According to r2SCAN+rVV10 with HSE06 band edges, a Ge3N4(10-10)/AlAs(110) stack has a valence band lineup (Ge3N4 measured from AlAs) of -0.522 eV and a conduction band lineup (Ge3N4 measured from AlAs) of 1.32 eV.

At the DFT-r2SCAN level, Zr3Ta on top of amorphous HfO2 (remark: a learned potential made the glass; this method failed a lab check: effective work function on HfO₂) shows an EWF of 3.47 eV.

At the r2SCAN+rVV10 with HSE06 band edges level, a cubic GaN(111)A/rhombohedral MoS2(0001) stack shows a valence band lineup (GaN measured from MoS2) of -2.02 eV and a conduction band lineup (GaN measured from MoS2) of -0.430 eV.

At the r2SCAN+rVV10 with HSE06 band edges level, a Ge(111)/K2SnCl6(111) stack shows a valence band lineup (Ge measured from K2SnCl6) of 1.93 eV and a conduction band lineup (Ge measured from K2SnCl6) of -1.10 eV.

According to DFT-r2SCAN, a PtGe2 contact on Ge(110) has an interfacial energy σ of 0.565 J m⁻².

At the r2SCAN+rVV10 level, a NiAl(111)/Sr2GeSe4(100) stack shows a d_min (film–substrate) of 2.28 Å and an interface dipole potential step ΔV of 1.64 eV.

According to r2SCAN+rVV10 with HSE06 band edges, CoGa3(100)/CdTe(110) (remark: this method failed a lab check: a barrier's change between two metals on one substrate) has an n-SBH of 0.282 eV and a p-SBH of 1.01 eV.

At the r2SCAN+rVV10 level, a KTaO3(100)/BaHfN2(001) stack shows a work of interfacial separation of 0.532 J m⁻², a d_min (film–substrate) of 2.65 Å and an interface dipole potential step ΔV of 0.0243 eV.

At the r2SCAN+rVV10 level, a CrN(100)/cubic GeTe(100) stack shows a work of interfacial separation of 0.979 J m⁻², a d_min (film–substrate) of 2.81 Å and an interface dipole potential step ΔV of 0.0853 eV.

According to DFT-r2SCAN, B2 HfCo (Pm-3m) has a site magnetic moment (max.) of 1.44 μB, a net magnetization of 0.35 T, a spin polarization ratio at the Fermi energy (absolute value) of 63 % and a magnetic energy difference ΔE = E_other − EFM (lowest-energy other order) of 34 meV per magnetic atom.

At the r2SCAN+rVV10 with HSE06 band edges level, a CaCO3(10-14)/CdP2(100) stack shows a valence band lineup (CaCO3 measured from CdP2) of -2.87 eV and a conduction band lineup (CaCO3 measured from CdP2) of 2.15 eV.

At the r2SCAN with HSE06 band edges level, a NiSb contact on InGaAs2(110) (remark: this method failed a lab check: a barrier's change between two contacts on one III–V crystal; this method failed a lab check: a barrier's change between two nitrides or other such compounds on Si or Ge) shows an n-SBH of 0.0607 eV and a p-SBH of 0.458 eV.